{"formula": "zinc-blende GeSi (110)", "case": "H-terminated 9.8 Å slab", "xc": "GGA-PBE", "CBM depth below vacuum [eV]": 3.44}
{"formula": "Hg₃SeTe₂ (100)", "sg": "I-4m2", "case": "d_slab = 9.0 Å", "xc": "GGA-PBEsol", "CBM depth below vacuum [eV]": 4.50}
{"formula": "MgHg2S3", "sg": "P3m1", "case": "(11-20) surface, 8.2 Å film", "xc": "LAK", "CBM depth below vacuum [eV]": 4.37}
{"formula": "Sb₄SeTe₅", "sg": "P2/m", "case": "ultrathin sheet, 1-layer", "xc": "RPBE+D3", "CBM depth below vacuum [eV]": 3.93}